At the r²SCAN level, C diffusion along the coincidence interface of Rh(111) with Ta-terminated WC-type TaN(0001) (matched at 16:13 surface cells, rotated by 13.9°, TaN strained by 1.5% and 1.5%) (remark: this method missed its lab check; an idealized interface) shows an energy of C in the interstitial position above its ground-state configuration there of 0.00 eV.